{"compound": "TaN", "space_group": "P-62m", "system": "Ge migration by the vacancy mechanism, on Ta's site, paired with a vacancy of Ta", "method": "RPBE on r²SCAN geometries", "remark": "the same calculation in r2SCAN missed its lab check; may not be converged with the cell's size; a structure wasn't relaxed in its final electronic state", "activation energy of diffusion at a fixed vacancy concentration [eV]": 4.01}
{"compound": "cubic IrAl", "space_group": "Pm-3m, No. 221", "system": "tantalum diffusion via vacancies, substitutional on the Al site, paired with V_Al", "method": "RPBE on r²SCAN geometries", "remark": "the same calculation in r2SCAN missed its lab check; may not be converged with the cell's size", "activation energy of diffusion at a fixed vacancy concentration [eV]": 3.30}
{"compound": "hexagonal molybdenum phosphide (MoP)", "space_group": "P-6m2, No. 187", "system": "gold diffusion via vacancies, substitutional on the P site, paired with V_P", "method": "PBEsol on r²SCAN geometries", "remark": "the same calculation in r2SCAN missed its lab check", "activation energy of diffusion at a fixed vacancy concentration [eV]": 1.69}
{"compound": "orthorhombic molybdenum mononitride (MoN)", "space_group": "Pnma, No. 62", "system": "bismuth diffusion via vacancies, substituting for Mo, with an Mo vacancy partner, cell setting b < c < a", "method": "RPBE on r²SCAN geometries", "remark": "the same calculation in r2SCAN missed its lab check; the perfect host can distort, which makes this less sure; a structure wasn't relaxed in its final electronic state", "activation energy of diffusion at a fixed vacancy concentration [eV]": 1.82}
{"compound": "ScAl", "space_group": "Pm-3m", "system": "Sn migration by the vacancy mechanism, starting from Sn on Sc's site and a vacancy of Sc, whose lowest pair has Sn moved to Al's site", "method": "r2SCAN", "remark": "this method missed its lab check; the whole cell distorts, so it may depend on the cell's size; may not be converged with the cell's size; an upper bound", "activation energy of diffusion at a fixed vacancy concentration [eV]": 0.89}
{"compound": "cubic hafnium monocarbide (HfC)", "space_group": "Fm-3m, No. 225", "system": "palladium diffusion via vacancies, substitutional on the C site, paired with V_C", "method": "r2SCAN", "remark": "this method missed its lab check", "activation energy of diffusion at a fixed vacancy concentration [eV]": 3.59}
{"compound": "cubic ruthenium aluminide (RuAl)", "space_group": "Pm-3m, No. 221", "system": "osmium diffusion via vacancies, substitutional on the Ru site, paired with V_Ru", "method": "PBEsol on r²SCAN geometries", "remark": "the same calculation in r2SCAN missed its lab check", "activation energy of diffusion at a fixed vacancy concentration [eV]": 2.67}
{"compound": "orthorhombic titanium disilicide (TiSi2)", "space_group": "Cmcm, No. 63", "system": "potassium diffusion via vacancies, substituting for Si, with an Si vacancy partner, cell setting a < c < b", "method": "PBEsol on r²SCAN geometries", "remark": "the same calculation in r2SCAN missed its lab check", "activation energy of diffusion at a fixed vacancy concentration [eV]": 0.34}
{"compound": "orthorhombic iridium monosilicide (IrSi)", "space_group": "Pnma, No. 62", "system": "rhodium diffusion via vacancies, from Rh_Si plus V_Si, ground-state pair has Rh moved to the Ir sublattice, lattice parameters b < a < c", "method": "r2SCAN", "remark": "this method missed its lab check; an upper bound", "activation energy of diffusion at a fixed vacancy concentration [eV]": 0.26}
{"compound": "RhAl", "space_group": "Pm-3m", "system": "Zn migration by the vacancy mechanism, on Al's site, paired with a vacancy of Al", "method": "RPBE on r²SCAN geometries", "remark": "the same calculation in r2SCAN missed its lab check", "activation energy of diffusion at a fixed vacancy concentration [eV]": 1.98}
{"compound": "cubic purple gold (AuAl2)", "space_group": "Fm-3m, No. 225", "system": "zirconium diffusion via vacancies, substitutional on the Al site, paired with V_Al", "method": "PBEsol on r²SCAN geometries", "remark": "the same calculation in r2SCAN missed its lab check", "activation energy of diffusion at a fixed vacancy concentration [eV]": 0.66}
{"compound": "Ni2Si", "space_group": "Pnma", "system": "Pd migration by the vacancy mechanism, on Ni's site, paired with a vacancy of Ni, axes b < a < c", "method": "PBEsol on r²SCAN geometries", "remark": "the same calculation in r2SCAN missed its lab check", "activation energy of diffusion at a fixed vacancy concentration [eV]": 1.25}
{"compound": "TiSi", "space_group": "Pnma", "system": "Au migration by the vacancy mechanism, on Ti's site, paired with a vacancy of Ti, axes b < c < a", "method": "PBEsol on r²SCAN geometries", "remark": "the same calculation in r2SCAN missed its lab check", "activation energy of diffusion at a fixed vacancy concentration [eV]": 2.81}
{"compound": "Mo3Si", "space_group": "Pm-3n", "system": "Au migration by the vacancy mechanism, on Mo's site, paired with a vacancy of Mo", "method": "RPBE on r²SCAN geometries", "remark": "the same calculation in r2SCAN missed its lab check; an upper bound", "activation energy of diffusion at a fixed vacancy concentration [eV]": 1.42}
{"compound": "tetragonal Ru2Al3", "space_group": "I4/mmm, No. 139", "system": "bismuth diffusion via vacancies, starting from Bi_Ru + V_Ru, lowest-energy pair with Bi moved to the Al site", "method": "optB86b-vdW on r²SCAN geometries", "remark": "the same calculation in r2SCAN missed its lab check; an upper bound", "activation energy of diffusion at a fixed vacancy concentration [eV]": 2.71}
{"compound": "hexagonal tantalum disilicide (TaSi2)", "space_group": "P6222, No. 180", "system": "rhodium diffusion via vacancies, substitutional on the Si site, paired with V_Si", "method": "RPBE on r²SCAN geometries", "remark": "the same calculation in r2SCAN missed its lab check", "activation energy of diffusion at a fixed vacancy concentration [eV]": 0.64}
{"compound": "IrO2", "space_group": "P42/mnm", "system": "Sn migration by the vacancy mechanism, on Ir's site, paired with a vacancy of Ir", "method": "r2SCAN", "remark": "this method missed its lab check; a structure wasn't relaxed in its final electronic state", "activation energy of diffusion at a fixed vacancy concentration [eV]": 4.92}
{"compound": "Ti5Si3", "space_group": "P63/mcm", "system": "Fe migration by the vacancy mechanism, on Ti's site, paired with a vacancy of Ti", "method": "optB86b-vdW on r²SCAN geometries", "remark": "the same calculation in r2SCAN missed its lab check; a lower path may be missing", "activation energy of diffusion at a fixed vacancy concentration [eV]": 2.59}
{"compound": "cubic titanium mononitride (TiN)", "space_group": "Fm-3m, No. 225", "system": "beryllium diffusion via vacancies, substitutional on the Ti site, paired with V_Ti", "method": "optB86b-vdW on r²SCAN geometries", "remark": "the same calculation in r2SCAN missed its lab check", "activation energy of diffusion at a fixed vacancy concentration [eV]": 2.96}
{"compound": "trigonal tantalum hemicarbide (Ta2C)", "space_group": "P-3m1, No. 164", "system": "tin diffusion via vacancies, substitutional on the Ta site, paired with V_Ta", "method": "RPBE on r²SCAN geometries", "remark": "the same calculation in r2SCAN missed its lab check", "activation energy of diffusion at a fixed vacancy concentration [eV]": 2.95}
{"compound": "hexagonal Ta2AlC", "space_group": "P63/mmc, No. 194", "system": "zinc diffusion via vacancies, substitutional on the Al site, paired with V_Al", "method": "r2SCAN", "remark": "this method missed its lab check", "activation energy of diffusion at a fixed vacancy concentration [eV]": 0.73}
{"compound": "Ta2N", "space_group": "P-31m", "system": "Na migration by the vacancy mechanism, on Ta's site, paired with a vacancy of Ta", "method": "r2SCAN", "remark": "this method missed its lab check", "activation energy of diffusion at a fixed vacancy concentration [eV]": 3.79}
{"compound": "cubic zirconium monocarbide (ZrC)", "space_group": "Fm-3m, No. 225", "system": "indium diffusion via vacancies, substitutional on the C site, paired with V_C", "method": "RPBE on r²SCAN geometries", "remark": "the same calculation in r2SCAN missed its lab check", "activation energy of diffusion at a fixed vacancy concentration [eV]": 3.04}
{"compound": "trigonal Ni2Al3", "space_group": "P-3m1, No. 164", "system": "yttrium diffusion via vacancies, substitutional on the Al site, paired with V_Al", "method": "optB86b-vdW on r²SCAN geometries", "remark": "the same calculation in r2SCAN missed its lab check", "activation energy of diffusion at a fixed vacancy concentration [eV]": 0.38}
{"compound": "tetragonal Nb4N3", "space_group": "I4/mmm, No. 139", "system": "titanium diffusion via vacancies, substitutional on the Nb site, paired with V_Nb", "method": "optB86b-vdW on r²SCAN geometries", "remark": "the same calculation in r2SCAN missed its lab check", "activation energy of diffusion at a fixed vacancy concentration [eV]": 3.53}